Calculated properties

Sn2PbGeSi8 in Cm
functional: DFT-PBE
remark: doubtful: it includes the strain energy of another functional's geometry
energy of mixing from Sn3GeSi8 and Pb3GeSi8 in the Cm structure: 0.477 meV/atom